Calculated properties

initial intermediate in aqueous-phase Si–O bond breaking by H₃PO₄ in the Si(OH)F₂–OSiH₃ cluster model of SiO₂, 2 further explicit waters, etchant at 1 mol/L, associative path; at this point: adduct
functional: ωB97M-V/SMD//B3LYP-D4
Si-O Wiberg bond order (bond to the leaving group): 0.66
IAO charge on the central Si atom: 1.98 e
IAO partial charge of the leaving oxygen atom: -1.00 e

second intermediate in the aqueous cleavage of the Si-O bond of Si(NH2)2(OH)-OSiH3 (a cluster model of silicon oxynitride) by two HF, 3 further explicit waters, etchant at 1 mol/L, its parts already together, associative path; at this point: adduct
functional: ωB97M-V/SMD//B3LYP-D4
Si-O Wiberg bond order (bond to the leaving group): 0.70
IAO charge on the central Si atom: 1.91 e
IAO partial charge of the leaving oxygen atom: -1.02 e
WBI of the newly formed Si–F bond: 0.59

TS1 structure on the aqueous-phase pathway for Si–O scission of Si(OSiH₃)(OH)₂-OSiH₃ (a molecular model of SiO₂) by the OH⁻ anion, 6 further explicit waters, etchant at 1 mol/L, associative path; at this point: Si-O forms and H transfer
functional: ωB97M-V/SMD//B3LYP-D4
Si-O Wiberg bond order (bond to the leaving group): 0.63
IAO charge on the central Si atom: 1.89 e
IAO partial charge of the leaving oxygen atom: -1.01 e
Wiberg bond order (WBO) of the forming silicon–oxygen bond: 0.20

first transition state in the aqueous cleavage of the Si-O bond of Si(NH2)(OH)2-OSiH3 (a cluster model of silicon oxynitride) by HF with H3PO4, 3 further explicit waters, etchant at 1 mol/L, its parts already together, associative path; at this point: Si-F forms
functional: ωB97M-V/SMD//B3LYP-D4
Si-O Wiberg bond order (bond to the leaving group): 0.76
IAO charge on the central Si atom: 1.93 e
IAO partial charge of the leaving oxygen atom: -1.01 e
Wiberg bond order (WBO) of the forming silicon–fluorine bond: 0.09

fifth intermediate in the aqueous cleavage of the Si-N bond of Si(NH2)2F-NHSiH3 (a cluster model of silicon nitride) by HF2⁻ with NH4⁺, 3 further explicit waters, etchant at 1 mol/L, its parts already together, associative path; at this point: adduct
functional: ωB97M-V/SMD//B3LYP-D4
WBI of the newly formed Si–O bond: 0.64

the third transition state in the aqueous cleavage of the Si-O bond of SiF3-OSi(OH)3 (a cluster model of SiO2) by F⁻, 1 further explicit water, etchant at 1 mol/L, associative path; at this point: Si-O breaks and H transfer
functional: ωB97M-V/SMD//B3LYP-D4
Si-O Wiberg bond order (bond to the leaving group): 0.35
IAO charge on the central Si atom: 2.00 e
IAO partial charge of the leaving oxygen atom: -0.95 e

the first intermediate in the aqueous cleavage of the Si-O bond of Si(OH)3-OAs(OH)2 (a cluster model of arsenic-doped oxide) by H2F3⁻, 3 further explicit waters, etchant at 1 mol/L, associative path; at this point: adduct
functional: ωB97M-V/SMD//B3LYP-D4
Si-O Wiberg bond order (bond to the leaving group): 0.58
IAO charge on the central Si atom: 1.90 e
IAO partial charge of the leaving oxygen atom: -0.99 e
WBI of the newly formed Si–F bond: 0.47

the third intermediate in the aqueous cleavage of the Si-O bond of SiF-O at a corner of the prism Si6O9, on the edge between its two triangles, whose other corners bear H (a cluster model of SiO2) by water, 3 further explicit waters, in pure water, associative path; at this point: adduct
functional: ωB97M-V/SMD//B3LYP-D4
Si-O Wiberg bond order (bond to the leaving group): 0.33
IAO charge on the central Si atom: 1.93 e
IAO partial charge of the leaving oxygen atom: -0.86 e

second transition state in the aqueous cleavage of the Si-O bond of Si(OSiH3)(OH)2-OH (a cluster model of SiO2) by two HF, 3 further explicit waters, etchant at 1 mol/L, its parts already together, associative path; at this point: 3 H transfers
functional: ωB97M-V/SMD//B3LYP-D4
Si-O Wiberg bond order (bond to the leaving group): 0.68
IAO charge on the central Si atom: 1.93 e
IAO partial charge of the leaving oxygen atom: -0.87 e

second intermediate formed when the Si–O bond of the SiO₂ cluster model Si(OH)F₂–OSiH₃ is cleaved by acid hydrolysis with H₃O⁺ in water, 6 further explicit waters, etchant at 1 mol/L, associative path; at this point: adduct
functional: ωB97M-V/SMD//B3LYP-D4
Si-O Wiberg bond order (bond to the leaving group): 0.69
IAO charge on the central Si atom: 1.95 e
IAO partial charge of the leaving oxygen atom: -1.02 e

the intermediate in the aqueous cleavage of the Si-O bond of Si(OH)2F-OSi(OH)3 (a cluster model of SiO2) by HF2⁻, no further explicit waters, etchant at 1 mol/L, associative path; at this point: adduct
functional: ωB97M-V/SMD//B3LYP-D4
Si-O Wiberg bond order (bond to the leaving group): 0.66
IAO charge on the central Si atom: 1.96 e
IAO partial charge of the leaving oxygen atom: -1.03 e

third transition state in the aqueous cleavage of the Si-O bond of Si(NH2)3-OSiH3 (a cluster model of silicon oxynitride) by HF with H3PO4, 3 further explicit waters, etchant at 1 mol/L, its parts already together, associative path; at this point: H transfer
functional: ωB97M-V/SMD//B3LYP-D4
Si-O Wiberg bond order (bond to the leaving group): 0.74
IAO charge on the central Si atom: 1.90 e
IAO partial charge of the leaving oxygen atom: -1.01 e